1. ordered Cd0.5Zn0.5Se0.5Te0.5 (No. 160), under biaxial strain of -1.6% in the (0001) plane: DFT-PBE volume 28.8 Å³/atom
2. CdHgBr4 (P-4m2): PBE+D3(BJ) volume 33.1 Å³/atom
3. iron palladium (No. 166), under biaxial strain of -2% in the (10-10) plane: DFT-PBE volume 13.7 Å³/atom
4. ordered Si0.5Sn0.5 (No. 186): DFT-PBEsol volume 26.9 Å³/atom
5. In3PAs2 (No. 5), ordered C2 structure with 50% unlike-atom pairs: PET-OMAD-S+D3(BJ) (machine-learned potential) volume 26.4 Å³/atom
6. ordered In0.75Ga0.25S (No. 156): MACE-MPA-0+D3(BJ) (machine-learned potential) volume 25.8 Å³/atom
7. ordered Zr0.5Ti0.5Sn (No. 31): DFT (LDA) volume 20.6 Å³/atom
8. Zr3SiC4 (No. 215): DFT-PBE volume 15.0 Å³/atom
9. HfZr2TiO8 (Pm), -1% uniaxial strain along [001]: DFT-PBEsol volume 19.7 Å³/atom
10. Ca2TiSnO6 (No. 25), at p = 16 GPa: DFT-PBEsol volume 11.4 Å³/atom
11. GaAl2BAs4 (No. 8): PBE+D3 volume 21.2 Å³/atom
12. LiCo2S2O2 (Cm), +1.6% biaxial strain in the (001) plane: PET-OMat-S (machine-learned potential) volume 12.6 Å³/atom